First-principles data

RuH$_{2}$(PF$_{3}$)$_{4}$* → RuH(PF$_{3}$)$_{4}$* + H* on Ru(0001) precovered with 7.5 O/nm², in-plane cell area 1.59 nm² by r²SCAN+rVV10//rev-vdW-DF2 (remark: the same calculation in rev-vdW-DF2 missed its lab check on clean surfaces' barriers; an adsorbed state may be short-lived; it may split as it lands) -> reaction barrier measured from the adsorbed reactant 0.55 eV